Crystal, Space group, Case, Theory, Remark, Result
ZrTi2VC4 (zirconium titanium vanadium carbide), C2/m, (001) in-plane biaxial strain of -2.4%, PET-MAD-S 1.6 (machine-learned potential), -, E_strain 21.07 meV per atom; direction-averaged in-plane stress σ_ip (positive for tension) -13.82 GPa
TiSn2Pt2Se10 (titanium tin platinum selenide), P3m1, "+2.4% strain along the [1-100] axis, no transverse cell relaxation", vdW-DF2, "doubtful: the cells may differ in a second way, such as a distortion that only some of them made, so their differences needn't come from the stated change", E_strain 2.898 meV per atom; uniaxial tensile stress (negative in compression) 1.918 GPa
antiperovskite Ca3SnO, Pm-3m, (110) in-plane biaxial strain of +0.75%, r2SCAN, -, E_strain 0.980 meV per atom; direction-averaged in-plane stress σ_ip (positive for tension) 1.076 GPa
BaCuSO, Pmmm, "ε_[001] = +0.75%, uniaxial", MACE-MPA-0 (machine-learned potential), -, E_strain 0.201 meV per atom; uniaxial tensile stress (negative in compression) 0.414 GPa
argutite (GeO2), -, "ε_[100] = +0.5%, uniaxial", r2SCAN, -, E_strain 0.097 meV per atom; uniaxial tensile stress (negative in compression) 1.078 GPa
TiMoTaO6 (titanium molybdenum tantalum oxide), P-31c, "+3% strain along the [11-20] axis, no transverse cell relaxation", SevenNet-0 (machine-learned potential), -, E_strain 9.059 meV per atom; uniaxial tensile stress (negative in compression) 8.028 GPa
Ga2Al2BAs5, R3m, "ε_[0001] = -2.4%, uniaxial", GFN1-xTB (tight binding), -, E_strain 4.625 meV per atom; uniaxial tensile stress (negative in compression) -2.933 GPa
Hg2Cd3S4Te, R3m, +1.5% biaxial strain in the (10-10) plane, SOGGA, -, E_strain 2.228 meV per atom; direction-averaged in-plane stress σ_ip (positive for tension) 1.054 GPa